Computed values

TiGe₃ in Pm3̄n by PET-OMat-S (machine-learned potential) => incompressibility 89 GPa
MoSeS in P-6m2 by SevenNet-l3i5 (machine-learned potential) (remark: doubtful: it includes the strain energy of another functional's geometry) => E_f -0.7 eV per atom
In₃NAs₂ in I4̄m2 by DFT (PBEsol) => theoretical band gap 0.0 eV
Sr2NiCoO6 in P4/mmm, -3.6% biaxial strain in the (100) plane, other dimensions held by DFT (PBEsol) => density of states within about 0.2 eV of the Fermi energy 0.767 states/eV per atom, spin polarization near the Fermi level -74.54 %, largest on-site spin moment 1.721 Bohr magnetons, elastic strain energy 38.02 meV per atom, mean in-plane normal stress in the tension-positive convention -16.64 GPa
Ba₂ScTaO₆ in P4/mmm, P4/mmm ordering, 67% unlike pairs by DFT (PBEsol) => volume per atom 14 A^3/atom
GaSe, atomically thin sheet, uniaxial strain εxx = +1.6%, x ∥ shortest lattice vector by PET-MAD-S 1.6+D3(BJ) (machine-learned potential) => elastic strain energy 1.761 meV per atom, uniaxial membrane stress (negative in compression) 1.133 N/m
PdSeS in P2₁/c by r2SCAN meta-GGA (remark: doubtful: it includes the strain energy of another functional's geometry) => E_f -0.3 eV per atom
TiWAl in Fmm2, -0.8% uniaxial strain along [010] by PW91 => volume per atom 16 A^3/atom
SnCdGe₂N₄ in Cm by PET-MAD-S 1.6 (machine-learned potential) => frequency of the lowest Γ-point optical mode (negative values denote imaginary frequencies) -81.32 1/cm
Li₃Cu in Pm3̄m, using the Au₃Cu cell parameters by WC+SOC => density of states within about 0.2 eV of the Fermi energy 0.383 states/eV per atom, mean magnitude of the group velocity on the Fermi surface 6.177 10⁵ m/s
Sr₂SnNbO₆ in P4/mmm by DFT (PBE) => ρ_calc 5.771 g/cm³, mean nearest-neighbour distance 2.207 Å, lattice parameter along the a axis 4.106 Å, c-axis lattice parameter 8.242 Å, average Sn-site bond length (6 nearest neighbors) 2.076 Å
LuSiGeNbO₈ in I4̄m2, using the LaSiGeNbO₈ cell parameters by HSE06+D3(BJ) => theoretical band gap 4.3 eV